Simulation summary

wurtzite-stannite Cu2ZnSiSe4, Nb_Si, 1 in every 4 substituted
functional: DFT-HSE06
substitution energy E_sub: 0.10 eV

Sb2Se2Te [R3m, no. 160], Fe_Sb (next to 3 Se and 3 Te), 1 in every 14 substituted
functional: DFT-r2SCAN
remark: doubtful: it includes the strain energy of another functional's geometry
substitution energy E_sub: 0.33 eV

ordered Sn0.125Ge0.25Si0.625 [P3m1, no. 156], P_Si (site 4 of 10), 1 in every 30 substituted
functional: DFT-HSE06
substitution energy E_sub: 0.50 eV

Zr3SSe3Te2 [P3m1], Sc substituting for Zr (site 3 of 3), 1 in 12
functional: r2SCAN+D3(BJ)
substitution energy E_sub: -0.13 eV

CrTa2NbC4 [R3m, no. 160], W_Nb, 1 in every 4 substituted
functional: DFT-r2SCAN
substitution energy E_sub: 1.67 eV

Cu3Au-type TiPt3, Nb_Ti, 1 in every 8 substituted
functional: MACE-MPA-0 (machine-learned potential)
substitution energy E_sub: 1.28 eV

CuAu-ordered CuInS2, Ni_In, 1 in every 8 substituted
functional: PET-OMat-S+D3(BJ) (machine-learned potential)
substitution energy E_sub: 1.19 eV

D022 TaAl3 [I4/mmm], As substituting for Al (site 2 of 2), 1 in 27
functional: DFT-HSE06
substitution energy E_sub: 1.43 eV